With r2SCAN with semicore states, we obtain for an O atom (bonded to 1 In, 1 Ga and 1 Zn at 1.92 to 2.13 Å) in amorphous In-Ga-Zn-O (In:Ga:Zn = 2:1:3) (pristine, quenched model 5) (remark: such values missed their lab check; a learned potential made the glass) a ¹⁷O quadrupole coupling C_Q (eQV_zz/h) of 4.32 MHz.
Calculations on a Ga atom (in C4H10Ga; bonded to 2 C, and to 2 Ge of the surface) of reacted GaEt3 (split into C4H10Ga (on Ge) and C2H5 (on Ge)) on clean Ge(100)-p(2×2) with buckled dimers (at a coverage of 0.78/nm²) with HSE06 ΔSCF on r2SCAN+rVV10 geometries (remark: not checked against measurements; other products may be lower) yield a Ga 2p3/2 chemical shift relative to Ga bonded to 3 C in gaseous triethylgallium of -1.83 eV.
With r2SCAN with semicore states, we obtain for an O atom (bonded to 3 In and 1 Ga at 1.87 to 2.41 Å) in amorphous In-Ga-O with In:Ga = 2:1 (pristine, quenched model 8) (remark: such values missed their lab check; a learned potential made the glass) a ¹⁷O quadrupole coupling C_Q (eQV_zz/h) of 1.85 MHz.
With rev-vdW-DF2 with spin-orbit coupling, we obtain for a 6-layer stack of BN in Ab Bc Ca Ab Ca Bc stacking (sites lettered from the bottom, anions in capitals) (remark: not checked against measurements) a proportion of the conduction-band-edge state localised in layer 5 from the bottom of 15 % and a proportion of the conduction-band-edge state localised in layer 6 from the bottom of 4 %.
With ωB97M(2) with measured sublimation enthalpies, we obtain for the reaction WCl5(g) + 5/2 HCOOH(g) → W(s) + 5/2 CO2(g) + 5 HCl(g), per W atom deposited (remark: the same calculation in ωB97M-V missed its lab check) a 298 K reaction enthalpy of -0.13 eV.
Calculations on the first transition state in the aqueous cleavage of the Mo-O bond of MoO2(OH)-OMoO2OH (a cluster model of MoO3) by HF2⁻ (4 further explicit waters, etchant at 1 mol/L, a path on which the metal first binds the new group; at this point: Mo-F forms) with ωB97M-V/SMD//B3LYP-D4 yield a Mo-O Wiberg bond order (bond to the leaving group) of 0.86, an IAO charge on the central Mo atom of 1.94 e, a partial charge on the leaving oxygen from intrinsic atomic orbital analysis of -0.82 e and a WBI of the forming Mo–F bond of 0.04.
Calculations on the band of the Hf-N stretch of NH bonded to Hf and N (mixed with the rock of NH2 bonded to Hf and Si; one mode per cell) at the reacting site after the step N-HfCl3* + N2H4 → N-HfCl2(NHNH2)* + HCl (earlier: HfCl4 binds at N-H and loses Cl as HCl) on β-Si3N4(0001) with 6.0 NH2 and 6.0 NH per nm² (1.5 nm² cell) with r2SCAN+rVV10 (remark: the product may have lower forms; less sure, as it couples to atoms that were held) yield a weight of the assigned motion in the band of 42 %.
Calculations on a Zn atom (bonded to 4 O; 3.63 Å from the defect) at interstitial H (charge -1; as H on metal; nearest metals Zn at 1.7 Å, Ga at 1.8 Å, Zn at 3.1 Å, Zn at 3.2 Å and Ga at 3.2 Å) in amorphous Ga-Zn-O with Ga:Zn = 1:1 with HSE06 on r2SCAN geometries (remark: such values missed their lab check; a learned potential made the glass; usually not the lowest form at this charge; the sign means little, as η is near 1) yield a ⁶⁷Zn quadrupolar coupling constant C_Q of -30.9 MHz.
With optB88-vdW//rev-vdW-DF2, we obtain for the surface step SiHOC(CH3)(CHC(CH3)(O))* → H* + SiOC(CH3)(CHC(CH3)(O))* on Sc/Si-terminated ScSi (010) (cell setting c < a < b) (remark: not checked against measurements) a reaction energy with each species adsorbed separately of 0.03 eV.
Calculations on the reaction SiH4* → SiH3* + H* on Si-terminated PtSi(011) (axes b < a < c) precovered with 3.8 CH2CHCH2 per nm² (slab cell with a surface area of 1.58 nm²) with rev-vdW-DF2 (remark: not checked against measurements) yield a reaction energy with each species adsorbed separately of -0.49 eV.
Calculations on the RhCl(PF3)2 + B → Rh(PF3)2 + BCl reaction with all species adsorbed on Rh(100) with harmonic transition-state theory on RPBE//rev-vdW-DF2 (remark: a bond is so stretched that an adsorbate may be little more than its pieces; the barrier may be far too high, as the path may not begin at the reactant's lowest pose) yield a log10(kf/s⁻¹) at 200 °C, per site at unit coverages of 4.7, a log10(kf/s⁻¹) at 300 °C, per site at unit coverages of 6.1 and a log10(kf/s⁻¹) at 400 °C, per site at unit coverages of 7.0.
With RPBE//rev-vdW-DF2, we obtain for CoCp(CO)2 adsorbed on Si-terminated CoSi2(111) precovered with 2.7 N(CH3)2 per nm² (slab cell with a surface area of 1.49 nm²) (remark: the same calculation in rev-vdW-DF2 missed its lab check on clean surfaces) an adsorption energy E_ads (negative = bound) of 0.66 eV and an E_ads − E_ads(clean surface), positive if weaker of 0.61 eV.
With binary-encounter-Bethe (BEB) theory on G0W0 levels//ωB97X-D3(BJ), we obtain for gaseous RhH(CO)4 (name: tetracarbonylhydridorhodium) (remark: not checked against measurements) a total electron-impact ionization cross section Q_ion(10 eV) of 0.253 Å², a total electron-impact ionization cross section Q_ion(12 eV) of 0.912 Å², a total electron-impact ionization cross section Q_ion(15 eV) of 2.18 Å², a total electron-impact ionization cross section Q_ion(20 eV) of 5.28 Å², a total electron-impact ionization cross section Q_ion(30 eV) of 10.9 Å² and a total electron-impact ionization cross section Q_ion(50 eV) of 16.0 Å².
Calculations on the N2H4* → NH2NH* + H* step on iridium(111) carrying 2.5 preadsorbed N,N'-dimethylacetamidinate (Me-amd) ligands per nm² (1.61 nm² cell, Me-amd: N,N'-dimethylacetamidinate) with rev-vdW-DF2 (remark: this method missed its lab check on clean surfaces' barriers) yield an activation energy (Ea) relative to the adsorbed reactant state of 0.71 eV and an Ea of the reverse step, with the products adsorbed apart as the reference of 0.91 eV.
Calculations on Sr on Zr's site in monoclinic ZrO2 [P21/c] (charge -1, spin 1/2, about C1 symmetry, nucleus: Zr with 7 O at 1.98 to 2.34 Å, 2.11 Å from the atom with the most spin) with DD-PBE0 on HSE06 geometries (remark: this charge is never the stable one; the isotropic part lacks core polarization) yield an anisotropic component (A∥ − A_iso)/2 of the ⁹¹Zr hyperfine tensor of -1.05 MHz.
Calculations on Mo(CH2CHCH2)4 on O-precovered Mo(110) (11.4 O/nm²) (slab cell with a surface area of 1.75 nm²) with r2SCAN+rVV10//rev-vdW-DF2 (remark: the same calculation in rev-vdW-DF2 missed its lab check on clean surfaces; the layer has a lower arrangement that the search missed; it binds differently on the clean surface) yield an E_ads − E_ads(clean surface), positive if weaker of 1.60 eV.
With PBEsol ΔSCF on HSE06 geometries, we obtain for a Ge atom (bonded to 1 H at 1.51 Å, 1 O at 1.76 Å and 2 Ge at 2.43 to 2.45 Å; 0.9 Å into the Ge from the interface) in a stack of GeO2/Ge(001) (remark: atoms' shifts narrowly missed their lab check; one small model of the interface) a Ge 2p binding energy shift relative to the average inside the Ge layer of 0.31 eV, a Ge 2p binding energy shift without final-state screening, measured from the average line inside the germanium of -0.18 eV and a total minus initial-state Ge 2p core-level shift (both relative to the mean line inside the Ge) of 0.49 eV.
With r²SCAN, we obtain for nitrogen substituting for oxygen (N_O) in sapphire (Al2O3) (spin state with total moment 1 μB for defect charge 0 and 0 μB for defect charge -1) (remark: such values missed their lab check) an E_rel (q = 0, from the q = -1 geometry) of 1.38 eV, a HR factor, q = 0, starting at the q = -1 geometry of 19, a ħΩ (charge 0, 0/-1 configuration coordinate) of 65 meV, an E_rel (q = -1, from the q = 0 geometry) of 1.47 eV, a HR factor, q = -1, starting at the q = 0 geometry of 19 and a ħΩ (charge -1, 0/-1 configuration coordinate) of 68 meV.
With r2SCAN ΔSCF, we obtain for a vacant arsenic site complexed with the hydrogen interstitial (Va_As–H_i) in zinc-blende AlAs (charge 0, atom: As with 4 Al at 2.47 to 2.53 Å, 3.8 Å from the defect) (remark: such values missed their lab check; one k-point can split like atoms by about 0.3 eV) a ΔEB(As 3d) relative to the perfect crystal of 0.12 eV, an initial-state term of ΔEB(As 3d) (defective minus perfect crystal) of 0.19 eV and a core-hole screening component of the arsenic 3d XPS chemical shift vs. the defect-free crystal of -0.07 eV.
Calculations on gaseous RuF2(OH) (name: difluoro(hydroxo)ruthenium) with G0W0@ωB97X-D3(BJ)//ωB97X-D3(BJ) (remark: not checked against measurements) yield a binding energy of the occupied level numbered 1 from the HOMO, degenerate sets counted once of 10.4 eV, a binding energy of the occupied level numbered 2 from the HOMO, degenerate sets counted once of 10.5 eV, a binding energy of the occupied level numbered 3 from the HOMO, degenerate sets counted once of 11.4 eV, a binding energy of the occupied level numbered 4 from the HOMO, degenerate sets counted once of 11.6 eV, a binding energy of the occupied level numbered 5 from the HOMO, degenerate sets counted once of 11.7 eV and a binding energy of the occupied level numbered 6 from the HOMO, degenerate sets counted once of 12.0 eV.
With HSE06 ΔSCF on r2SCAN geometries, we obtain for strontium substituting for hafnium complexed with the copper interstitial (Sr_Hf–Cu_i) in m-HfO2 (charge +1, atom: O with 1 Cu at 1.83 Å, 2 Hf at 2.07 to 2.25 Å and 1 Sr at 2.37 Å, 1.8 Å from the defect) (remark: such values missed their lab check) an O 1s core-level shift relative to the same site in the perfect crystal of 0.73 eV and a ΔEB(O 1s) relative to the perfect-crystal O site average of 0.47 eV.
Calculations on interstitial hydrogen near the interface between SiO2 and Si(001) (Δz = 0.5 Å into Si from interface 1, 2 Si bonded in the +1 state, 1 Si in the -1 state) with HISS (remark: one site in one model; its depth differs with its charge; the same calculation in HSE06 missed its lab check) yield an ε(+1/0) − E_VBM, Si of 0.96 eV and an ε(0/-1) − E_VBM, Si of 1.19 eV.
With transition-state theory on r2SCAN+rVV10, we obtain for one CO2 molecule in glassy GeSe2 (single-cell bottleneck, center-to-nearest-atom distance 2.42 Å in the pristine glass, closest approach 2.83 Å between O and Se) (remark: not checked against measurements; a learned potential made the glass; uncertain by an order of magnitude or more; a real film may be far more permeable) a log_10 of the 200 °C dilute-gas permeability through that cell, expressed in mol s⁻¹ m⁻¹ Pa⁻¹ of -23.3 and a log_10 of the 400 °C dilute-gas permeability through that cell, expressed in mol s⁻¹ m⁻¹ Pa⁻¹ of -20.8.
With binary-encounter-Bethe (BEB) theory on G0W0 levels//ωB97X-D3(BJ), we obtain for gaseous In(hmds) (name: (bis(trimethylsilyl)amido)indium) (remark: not checked against measurements) an electron collisional ionisation rate coefficient in a Maxwellian plasma with kT_e = 2 eV of 1.1e-15 m³/s, an electron collisional ionisation rate coefficient in a Maxwellian plasma with kT_e = 3 eV of 8.3e-15 m³/s, an electron collisional ionisation rate coefficient in a Maxwellian plasma with kT_e = 5 eV of 5e-14 m³/s and an electron collisional ionisation rate coefficient in a Maxwellian plasma with kT_e = 10 eV of 2.5e-13 m³/s.
With HSE, we obtain for boron substituting for carbon complexed with scandium substituting for silicon (B_C–Sc_Si) in 4H-SiC (most stable geometry for each charge state) (remark: the pair may not be bound; not checked against measurements) a lowest principal value of the defect elastic dipole, q = -2, Fermi energy at the valence-band maximum (expansion positive) of 17.5 eV, an elastic dipole tensor, middle principal component, q = -2, EF at VBM, positive if the defect expands the lattice of 23.1 eV and a P1 in the -2 charge state for EF = Ev (elastic dipole principal values ordered P1 ≥ P2 ≥ P3, positive for dilatation of the crystal) of 23.1 eV.
With r2SCAN+rVV10 + harmonic transition-state theory on rescaled r2SCAN geometries and vibrations, we obtain for diffusion of interstitial hydrogen in NbSi2 (niobium silicide) [No. 180] (tunneling neglected, along the fastest direction [001]) (remark: not checked against measurements) a log10 diffusivity (m²/s, T = 100 °C) of -12.7, a log10 diffusivity (m²/s, T = 400 °C) of -9.6, a log10 diffusivity (m²/s, T = 800 °C) of -8.1, a diffusion Ea (local Arrhenius slope, 400 °C) of 0.54 eV and a log10 D0 (D0 in m²/s, T = 400 °C) of -5.6.
Calculations on cyclo[CH2CH2CH2CH2CH]* on Al-terminated NiAl(100) with RPBE//rev-vdW-DF2 (remark: the same calculation in rev-vdW-DF2 missed its lab check) yield a reaction energy of formation from gaseous CH4 and gaseous H2 of 4.36 eV.
With r2SCAN+rVV10, we obtain for a freestanding rutile-type TiO2 (P42/mnm) nanosheet with (100) faces and a thickness of 6 cation layers (1 × (one O → 2 Cl) per face, 2×2 cell, 54 Å²) (remark: not checked against measurements) a relative change in interlayer spacing from the bulk value for cation layers 1 and 2 (layer 1 at the surface, mean of the two faces) of -0.7 %, a relative change in interlayer spacing from the bulk value for cation layers 2 and 3 (layer 1 at the surface, mean of the two faces) of 1.9 % and a relative change in interlayer spacing from the bulk value for cation layers 3 and 4 (layer 1 at the surface, mean of the two faces) of -0.4 %.
Calculations on the band of the umbrella of CH3 bonded to O (one mode per cell) at the reacting site after the step O-H* + SiMe3(OMe) → O-SiMe2(OMe)* + CH4 on α-cristobalite SiO2(101) surface with 4.9 single silanol groups per nm² (1.6 nm² per periodic cell) with GGA-PBEsol (remark: not checked against measurements; the product may have lower forms) yield an IR intensity per cell from the dynamic dipole normal to the surface of 0.6 km/mol.
With HSE, we obtain for O vacancy with added Cl near the amorphous Al2O3/amorphous SiO2 interface (in the amorphous Al2O3, 0.6 Å away from interface 1) (remark: one site in one model; not checked against measurements) a passivation energy with respect to molecular Cl2 for EF at midgap of amorphous Al2O3 (exothermic < 0) of -2.15 eV and a reaction energy of passivation by HCl with release of 1/2 H2, Fermi level at midgap of amorphous Al2O3 (negative = exothermic) of -1.17 eV.
Calculations on an adatom of K on free-standing monolayer 1T-SnSe2 with HSE yield a thermodynamically stable charge state with the Fermi level at mid-gap of 1 e, a highest thermodynamically stable charge state of 1 e and a minimum stable defect charge q_min of 0.00 e.
Calculations on tin substituting for zinc (Sn_Zn) in ordered Mg0.5Zn0.5Se [No. 115] (ordered structure, atoms exchanged with the bulk elements) with HSE (remark: not checked against measurements) yield an energy of defect formation with the Fermi level at the gap centre of 2.06 eV, an equilibrium charge state for a mid-gap Fermi level of 1 e, a defect formation energy at the valence band maximum (q = +2) of -0.74 eV, a defect formation energy at the valence band maximum (q = +1) of 0.59 eV and a defect formation energy at the valence band maximum (q = 0) of 2.22 eV.